## trigonal Pb4Cu2Se3S2 (P-3m1, No. 164)
DFT (r2SCAN) results
net spin moment: 0.00 μ_B/atom

## CaZn2Ge2 (C2/m)
DFT (r2SCAN) results
volumetric mass density: 5.49 g cm⁻³
E_coh: 2.94 eV per atom
DOS at E_F: 0.188 per eV per atom

## monoclinic Ge3SiS8 (Cc, No. 9)
optB86b-vdW results
volumetric mass density: 2.87 g cm⁻³
signed distance to the hull of all other phases (positive above): 20 meV/atom

## BaMn2Ge2 (I4/mmm), (104) surface
DFT (r2SCAN) results
E_surf: 0.86 J m-2

## zinc-blende BeS (F-43m), (110) surface
DFT (r2SCAN) results
IP: 6.74 eV

## tetragonal Li2HfPt2Au (P4/mmm, No. 123)
DFT (r2SCAN) results
V/N: 15.6 Å³/atom

## Lu2CoMnO6 (P21/c)
r²SCAN+U results
V/N: 10.7 Å³/atom

## tetragonal Hg2GeSe4(101) (I-42m, No. 121)
r²SCAN+rVV10 results
E_surf: 0.28 J m-2

## corundum-type In2O3(10-17)
DFT (r2SCAN) results
E_surf: 1.48 J m-2

## monoclinic Be2TeO5 (C2/c, No. 15)
DFT (r2SCAN) results
formation energy: -1.86 eV per atom

## monoclinic ZnTeO4 (P2/c, No. 13)
hybrid DFT (HSE06) results
maximum directional lattice thermal conductivity κ_lat at T = 300 K (BTE with HSE06 force constants): 5.98 W/m·K

## Er2PdH6 (I4/mmm)
DFT (r2SCAN) results
G: 34.5 GPa
Young's modulus of elasticity: 93.5 GPa

## orthorhombic BeB2CN4 (Pmn21, No. 31)
DFT (r2SCAN) results
formation energy: -0.89 eV per atom

## MgAlAsSe (Pmm2), temperature: 300
Boltzmann equation in PET-MAD, on a structure that the potential relaxed and DFT didn't results
mean lattice thermal conductivity κ_L at 300 K (BTE, machine learning potential): 16.53 W/m·K
lattice thermal conductivity along the most conductive direction at 300 K from the Boltzmann transport equation with a machine-learned potential: 23.20 W/m·K
lattice contribution to the thermal conductivity at 300 K, minimized over direction (Boltzmann equation, ML interatomic potential): 12.11 W/m·K
κ_L,max/κ_L,min at 300 K (MLIP, BTE): 1.92
average isotopically pure lattice thermal conductivity at 300 K (BTE, machine-learning potential): 17.47 W/m·K
mean frequency-normalised phonon linewidth at 300 K from MLIP-based Boltzmann transport: 0.48 %

## Zn2BeTe3 (Imm2), (100) surface
DFT (r2SCAN) results
E_surf: 0.34 J m-2

## rhombohedral Li2MgB4 (R-3m, No. 166)
DFT (r2SCAN) results
bulk modulus B_0: 54 GPa